[MACE-MPA-0 (machine-learned potential)] CGe6Si7 (Cm): G_VRH = 36.62 GPa, Hill-averaged Young's modulus = 93.93 GPa, Poisson's ratio from the Hill-averaged bulk and shear moduli = 0.282, estimated Vickers hardness (empirical correlation) = 5.530 GPa
[PET-MAD-S 1.6 (machine-learned potential)] magnesium (Im-3m): G_VRH = 16.61 GPa, Hill-averaged Young's modulus = 43.37 GPa, single-crystal elastic constant C11 = 40.90 GPa, single-crystal elastic constant C12 = 35.26 GPa, single-crystal elastic constant C44 = 42.81 GPa, Poisson's ratio from the Hill-averaged bulk and shear moduli = 0.305; vs experimental value: Mg (A3, P63/mmc): Poisson's ratio 0.291 (298 K); Mg (P63/mmc): shear modulus 16.2 GPa (polycrystal, drawn, annealed); Mg (hcp, P63/mmc): Young's modulus 45 GPa (298 K)
[MACE-MPA-0 (machine-learned potential)] CoNiGeSi (Pmn21): G_VRH = 76.13 GPa, Hill-averaged Young's modulus = 197.3 GPa, Poisson's ratio from the Hill-averaged bulk and shear moduli = 0.296, polycrystalline longitudinal sound velocity = 6.031 km s⁻¹, S-wave velocity of the polycrystalline material = 3.248 km s⁻¹, Debye temperature ΘD from the average sound velocity = 464.4 K
[MACE-MPA-0+D3(BJ) (machine-learned potential)] W2Mo2Se7Te (Pm): G_VRH = 31.55 GPa, Hill-averaged Young's modulus = 79.45 GPa, Poisson's ratio from the Hill-averaged bulk and shear moduli = 0.259